Calculated properties

formula; space group; system; functional; specific surface energy [J m⁻²]
FeCo3Ga2; #164; (10-11) slab, 0.5 Co (out of 3 Co) termination above half a layer of Ga, 2.5 Co (out of 3 Co) and Fe2Ga; r²SCAN; 2.32
Ru2HfSi; #225; (110) slab, Ru2HfSi termination above Ru2HfSi; r²SCAN; 2.39
LaTiSbO6; #163; (10-12) slab, 2 O termination above 2 O and TiSb; r²SCAN; 0.95
Bi2Pd(SeO3)4; P21/c; (100) surface, ending in O over BiO; r²SCAN; 0.44
AgSnVO5; #15; (11-2) slab, O termination above O and AgVO; r²SCAN; 0.90
6H-A Ba3NiSb2O9; -; (10-10) slab, half a layer of Ba2Ni2 termination above O; r²SCAN+U; 0.94
NbCrP; #62; (100) slab, P termination above Cr; r²SCAN; 2.36
C2H6K3O8P; #2; (010) slab, half a layer of K termination above H; r²SCAN+rVV10; 0.39
CoSn; #191; (0001) slab, half a layer of Sn termination above Co3Sn; r²SCAN; 1.09
Sn3Te2S; Immm; (011) surface, ending in half a plane of Sn over Te, Sn and S; r²SCAN+rVV10; 0.27
Zr4NbC5; #139; (101) slab, half a layer of C termination above Zr, C, Zr, C and Nb; r²SCAN; 3.44
ZnNiPdF6; #163; (10-12) slab, 2 F termination above 2 F and ZnNi; r²SCAN+U; 0.69
Y5ScMg4; #123; (101) slab, YMg termination above YMg and YSc; r²SCAN; 1.04
Ho2Al3Si2; #12; (001) slab, half a layer of Al termination above Al and Ho; r²SCAN; 1.21
C21H13CdNO4; #2; (100) slab, H (out of C2H) termination above 2 C (out of C2H) and C2OH; r²SCAN+rVV10; 0.85
Cd4BeSe5; #82; (110) slab, half a layer of Se termination above Cd; r²SCAN+rVV10; 0.61